Within r²SCAN, monoclinic Li2MnPtO6 (space group C2) is found to have a ρ × λ (worst axis) of 179 ×10⁻¹⁶ Ω m² and a degree of spin polarization of the current of 100 %.
monoclinic Ag2PbIrCl8 (space group P2/m) was studied in r²SCAN+rVV10, where its ρ × λ (worst axis) equals 107 ×10⁻¹⁶ Ω m² and its degree of spin polarization of the current equals -76 %.
orthorhombic ScMgAgSn (space group Pmmm) was studied in r²SCAN, where its ρ × λ (worst axis) equals 15.5 ×10⁻¹⁶ Ω m².
Within r²SCAN, LuPdGa (space group Pnma) is found to have a ρ × λ (worst axis) of 23.1 ×10⁻¹⁶ Ω m².
Within r²SCAN, AuAs2 (space group C2/c) is found to have a ρ × λ (worst axis) of 46.2 ×10⁻¹⁶ Ω m².
Y7Cu3 (space group P63mc) was studied in r²SCAN, where its ρ × λ (worst axis) equals 47.6 ×10⁻¹⁶ Ω m² and its degree of spin polarization of the current equals -15 %.
Within r²SCAN, rhombohedral BaNiRh2 (space group R3m) is found to have a ρ × λ (worst axis) of 355 ×10⁻¹⁶ Ω m².
Within r²SCAN, tetragonal TaNi12Si3 (space group P4/mmm) is found to have a ρ × λ (worst axis) of 112 ×10⁻¹⁶ Ω m².
monoclinic Ga3Al8 (space group C2/m) was studied in r²SCAN, where its ρ × λ (worst axis) equals 6.55 ×10⁻¹⁶ Ω m².
Within r²SCAN, tetragonal YFePd6 (space group P4/mmm) is found to have a ρ × λ (worst axis) of 18.1 ×10⁻¹⁶ Ω m² and a degree of spin polarization of the current of 28 %.
Within r²SCAN, LiTl (space group Cmce) is found to have a ρ × λ (worst axis) of 29.5 ×10⁻¹⁶ Ω m².
triclinic Co13Ir2 (space group P-1) was studied in r²SCAN, where its ρ × λ (worst axis) equals 9.33 ×10⁻¹⁶ Ω m² and its degree of spin polarization of the current equals 25 %.
Within r²SCAN+rVV10, RbNa2Te4 (space group C2/c) is found to have a ρ × λ (worst axis) of 228 ×10⁻¹⁶ Ω m².
Within r²SCAN, orthorhombic Y2Cu3 (space group Cmcm) is found to have a ρ × λ (worst axis) of 27.4 ×10⁻¹⁶ Ω m².
Within r²SCAN, orthorhombic Ni4IrZn3 (space group Pmma) is found to have a ρ × λ (worst axis) of 32.1 ×10⁻¹⁶ Ω m².
orthorhombic Sc5Pt6In (space group Immm) was studied in r²SCAN, where its ρ × λ (worst axis) equals 17.0 ×10⁻¹⁶ Ω m².